Simulation summary

compound & space group & functional & ΔE(VB1–VB2) [eV] \\
\hline
Ca$_{7}$H$_{12}$At$_{2}$ & P$\bar{6}$ & r2SCAN & 0.13 \\